Simulation summary

1. monoclinic HfZrTiNi4As3P in Pm: HSE06 hybrid DFT (remark: doubtful: the average over energy may be far from the value at the Fermi level itself, and can even change the other way) average DOS within approximately ±0.4 eV of the Fermi level 0.196 states/eV per atom
2. tetragonal Zr9Pd11 in I4/m, at 16 gigapascals: DFT (PBEsol) average DOS within approximately ±0.4 eV of the Fermi level 0.845 states/eV per atom
3. Ru4FeAl3 in P4/mmm: DFT (PBEsol) average DOS within approximately ±0.4 eV of the Fermi level 0.653 states/eV per atom, maximum spin magnetic moment on a single atom 2.442 μB
4. rhombohedral Ta2Co3NiSi6 in R3m, at 3 gigapascals: DFT (PBEsol) average DOS within approximately ±0.4 eV of the Fermi level 0.359 states/eV per atom
5. triclinic AlC4O2F2 in P-1, in the unit cell of TlC4O2F2: SOGGA average DOS within approximately ±0.4 eV of the Fermi level 0.180 states/eV per atom
6. orthorhombic Nb3HfO8 in Pmmm: DFT (PBEsol) average DOS within approximately ±0.4 eV of the Fermi level 0.455 states/eV per atom
7. Ti3AlN2 in P63/mmc: DFT-LDA average DOS within approximately ±0.4 eV of the Fermi level 0.468 states/eV per atom
8. hexagonal CaGaSn in P63/mmc, at 1 gigapascals: DFT (PBEsol) (remark: doubtful) average DOS within approximately ±0.4 eV of the Fermi level 0.177 states/eV per atom
9. tetragonal Ta4CrW3N4 in I4mm: DFT (PBEsol) average DOS within approximately ±0.4 eV of the Fermi level 0.295 states/eV per atom
10. monoclinic Ti6C3S2 in C2/m: r2SCAN meta-GGA average DOS within approximately ±0.4 eV of the Fermi level 0.494 states/eV per atom
11. orthorhombic Sr4In2Zn6Sn3Ge5 in Fmm2: BEEF-vdW (remark: doubtful) average DOS within approximately ±0.4 eV of the Fermi level 0.217 states/eV per atom
12. orthorhombic Ir3Fe3Pd in Cmcm, at 6 gigapascals: DFT (PBEsol) average DOS within approximately ±0.4 eV of the Fermi level 1.162 states/eV per atom, maximum spin magnetic moment on a single atom 2.445 μB
13. CrAl in Pm-3m: r²SCAN-L average DOS within approximately ±0.4 eV of the Fermi level 0.912 states/eV per atom, maximum spin magnetic moment on a single atom 3.239 μB
14. monoclinic HfZrV2C2N2 in C2/m: r2SCAN meta-GGA average DOS within approximately ±0.4 eV of the Fermi level 0.506 states/eV per atom, spin polarisation in the vicinity of the Fermi level 55.39 %, maximum spin magnetic moment on a single atom 1.760 μB
15. tetragonal Sc5MnPd4 in P4/mmm, FM ordering: MS0 average DOS within approximately ±0.4 eV of the Fermi level 0.730 states/eV per atom, spin polarisation in the vicinity of the Fermi level -22.30 %
16. Sn5S6Te4 in P3m1, -0.8% biaxial strain in the (0001) plane: HSE06+D3(BJ) average DOS within approximately ±0.4 eV of the Fermi level 0.185 states/eV per atom
17. trigonal NbMo3Se7Te in P3m1, (0001) biaxial strain, ε∥ = +2%, ε⊥ = 0: r²SCAN+D3(BJ) (remark: doubtful: the average over energy may be far from the value at the Fermi level itself, and can even change the other way) average DOS within approximately ±0.4 eV of the Fermi level 0.240 states/eV per atom
18. cubic AuSnBi in P-43m, in the unit cell of AgSnBi: r2SCAN meta-GGA (remark: doubtful) average DOS within approximately ±0.4 eV of the Fermi level 0.489 states/eV per atom
19. Ru7Ge4 in Imm2: DFT (PBEsol) average DOS within approximately ±0.4 eV of the Fermi level 0.871 states/eV per atom
20. orthorhombic RuPd3Ir2Si3 in Amm2: HSE12s+SOC average DOS within approximately ±0.4 eV of the Fermi level 0.452 states/eV per atom
21. tetragonal Ta8Co2AlGa in P422, (001) biaxial strain, ε∥ = -3%, ε⊥ = 0: r2SCAN meta-GGA average DOS within approximately ±0.4 eV of the Fermi level 0.696 states/eV per atom, E_strain 49.40 meV per atom, mean in-plane normal stress in the tension-positive convention -17.26 GPa
22. Ag2SnBiTe4 in P2/m: DFT (PBEsol) average DOS within approximately ±0.4 eV of the Fermi level 0.319 states/eV per atom
23. tetragonal Zn7CuO8 in P4/mmm, (110) biaxial strain, ε∥ = +2%, ε⊥ = 0: DFT (PBEsol) average DOS within approximately ±0.4 eV of the Fermi level 0.138 states/eV per atom, spin polarisation in the vicinity of the Fermi level -12.56 %, maximum spin magnetic moment on a single atom 0.278 μB, E_strain 9.680 meV per atom, mean in-plane normal stress in the tension-positive convention 7.684 GPa
24. orthorhombic Ta2NbW5 in Fmm2: HSE12s+SOC average DOS within approximately ±0.4 eV of the Fermi level 0.461 states/eV per atom
25. hexagonal Pt6HfGe4 in P-6m2: vdW-DF2 average DOS within approximately ±0.4 eV of the Fermi level 0.484 states/eV per atom
26. hexagonal VS in P63mc, up-up-down-down magnetic structure: SOGGA average DOS within approximately ±0.4 eV of the Fermi level 0.977 states/eV per atom, maximum spin magnetic moment on a single atom 1.896 μB, total energy difference ΔE relative to the FM-initialised state -1.287 meV per V atom
27. monoclinic Sn3Si3C4Ge2 in Cm, -1.6% equibiaxial strain in (001): DFT (PBEsol) average DOS within approximately ±0.4 eV of the Fermi level 0.203 states/eV per atom, E_strain 5.154 meV per atom, mean in-plane normal stress in the tension-positive convention -2.914 GPa
28. Pd8CuAuIn6 in I4/mmm, -0.5% uniaxial strain along [100]: DFT (PBEsol) average DOS within approximately ±0.4 eV of the Fermi level 0.347 states/eV per atom, E_strain 0.099 meV per atom, uniaxial stress (tension positive) -0.424 GPa
29. tetragonal Mg5FeNi2O8 in P4/mmm: r²SCAN+rVV10 (remark: not the ground state) average DOS within approximately ±0.4 eV of the Fermi level 0.127 states/eV per atom, spin polarisation in the vicinity of the Fermi level -98.72 %, maximum spin magnetic moment on a single atom 3.634 μB
30. tetragonal Zr4Ni4LiAg in P4/mnc: DFT (PBEsol) average DOS within approximately ±0.4 eV of the Fermi level 0.810 states/eV per atom, relative energy vs. P4/m ordering 0.658 meV per atom
31. triclinic HfZr2S2Te3Se in P1, ordered Cm structure with 31% unlike-atom pairs: r2SCAN meta-GGA average DOS within approximately ±0.4 eV of the Fermi level 0.159 states/eV per atom
32. tetragonal NiTaF6 in I4/mmm: DFT-LDA average DOS within approximately ±0.4 eV of the Fermi level 0.663 states/eV per atom, spin polarisation in the vicinity of the Fermi level -55.93 %, maximum spin magnetic moment on a single atom 1.080 μB